Calculated properties

* marcasite-type nickel diselenide: HISS+SOC calculated bandgap energy 0.0 eV
* Ru-Rh compound RuRh₃ in No. 221, (3 1 1)-oriented surface, slab thickness = 9.1 Å: optB88-vdW (remark: doubtful: it includes the strain energy of another functional's geometry) γ_surf 2.8 J/m²
* wolframite InTaO4 in P2/c, Ge substituting for In, 1 in 4: N12 (remark: doubtful) substitution energy E_sub 1.8 eV
* Ti7Co6 in R-3m: SevenNet-0 (machine-learned potential) cell volume per atom 14 Å³ per atom
* Ag5Cu4 in Fmm2: EAM (force field) lowest q = 0 optical phonon frequency ν_opt (minus sign if imaginary) 78.62 cm⁻¹
* CsRbCd₂OSe₂ in No. 2: HSE06 average bond length from Rb to its 2 closest atoms 2.942 Å
* barium zinc titanium selenide (BaZnTiSe₄) in No. 125, (1 0 1)-oriented surface, slab thickness = 9.6 Å: LDA (remark: doubtful: it includes the strain energy of another functional's geometry) γ_surf 0.6 J/m²
* La-Cu-Al compound LaCuAl₃ in No. 42: PBEsol mean density of states in a window of roughly ±0.4 eV centred on EF 0.297 states/eV per atom, VRH shear modulus G 57.36 GPa, Young's modulus (Voigt–Reuss–Hill average) 141.2 GPa, νH 0.231, longitudinal wave speed cL in a polycrystal 5.784 km/s, transverse sound velocity vt of the polycrystalline aggregate 3.419 km/s
* Ba-Pt-Pd-Al compound BaPtPdAl₂ in No. 67, (1 1 0)-oriented surface, slab thickness = 4.5 Å: v2-sregTM (remark: doubtful) mean density of states in a window of roughly ±0.2 eV centred on EF 0.515 states/eV per atom
* ZrNAt in No. 59: PET-MAD-S 1.6+D3(BJ) (machine-learned potential) cell volume per atom 25 Å³ per atom
* tantalum niobium germanide (Ta₃Nb₂Ge) in No. 65: LDA mean density of states in a window of roughly ±0.4 eV centred on EF 0.789 states/eV per atom
* Cd₂HgSe₂Te in No. 44, (0 1 0)-oriented surface, slab thickness = 11.1 Å: mBEEF calculated bandgap energy 1.1 eV
* Ga₃BP₄ in No. 115: RS-DDH calculated largest energy gap near the Fermi level 1.333 eV, calculated energy gap between occupied and unoccupied states 1.333 eV
* Cu₄ZnHgSn₂Se₆Te₂ in No. 8: SevenNet-0 (machine-learned potential) cell volume per atom 26 Å³ per atom
* Ge2As2Te5 in P-3m1, Cl substituting for Ge, 1 in 8: r²SCAN+rVV10 unit-cell parameter a 4.111 Å, lattice parameter c 16.75 Å, average of the 6 shortest interatomic distances from the doping site 3.102 Å, ΔV_atom/V_atom -0.914 %
* palladium tin selenide (Pd₂SnSe₃) in No. 164, (0001)-oriented surface, slab thickness = 5.0 Å: HSE06 (remark: doubtful: it includes the strain energy of another functional's geometry) γ_surf 0.3 J/m²
* strontium gold arsenide (Sr₈AuAs₅) in No. 82: r²SCAN calculated largest energy gap near the Fermi level 1.191 eV, calculated energy gap between occupied and unoccupied states 1.191 eV
* Hf-Ti-Ni compound HfTiNi in No. 62: HSE06 calculated bandgap energy 0.0 eV
* Sr₂SbSnAs in No. 2, Ge substituting for As, sublattice concentration 1/6: r²SCAN+D3(BJ)-ATM total magnetic moment per cell 1 μB, highest spin moment of any atom 0.206 μB
* Hf₆NO in No. 148, (101̄0)-oriented surface, slab thickness = 8.0 Å: HSE06 mean density of states in a window of roughly ±0.2 eV centred on EF 0.444 states/eV per atom
* NaH3O2 in Pbca, sheet, 1 layer: HSE06+D3 valence band maximum below the vacuum level 6.8 eV
* Ta-Fe-Co compound Ta₂Fe₃Co in No. 194, (101̄0)-oriented surface, slab thickness = 8.1 Å: r²SCAN mean density of states in a window of roughly ±0.2 eV centred on EF 0.926 states/eV per atom, spin polarization P close to the Fermi level -2.40 %, highest spin moment of any atom 3.081 μB
* Ag₂HgGeTe₄ in No. 82, Pt substituting for Ag (site 1 of 2), sublattice concentration 1/8: HSE06 calculated energy gap between occupied and unoccupied states 0.000 eV
* FeCo5Zn2 in I4/mmm: PET-OMat-S (machine-learned potential) lowest q = 0 optical phonon frequency ν_opt (minus sign if imaginary) 139.1 cm⁻¹